* GeO2/Ge(110) interface, model's 2 Ge atoms bonded to three Ge and one H in the Ge in a stack: PBEsol on HSE06 geometries (remark: atoms' shifts narrowly missed their lab check; one small model of the interface) mean initial-state Ge 2p core-level shift (CLS), referenced to the average BE inside the Ge -0.30 eV, min ΔEB(Ge 2p, initial state) relative to the Ge interior mean -0.31 eV, Ge 2p ΔBE_max (initial state, vs. Ge-interior mean) -0.29 eV